{"compound": "Fe₅LiO₄F₈", "space_group": "Cmmm", "method": "PBE+U", "largest local magnetic moment (spin contribution) [μ_B]": 4.330}